Crystal, Symmetry, System, Functional, Result
ThFe2H2, P6/mmm, -, r2SCAN+rVV10, mean atomic volume 12.0 Å3/atom
SrZrCo4Ge4, "C2/m, #12", +2.25% biaxial strain in the (010) plane, DFT-PBEsol, density of states N(E) averaged over approximately EF ± 0.2 eV 0.649 states/eV per atom; total energy per atom referenced to zero strain 9.799 meV per atom; mean in-plane stress (negative in compression) 4.506 GPa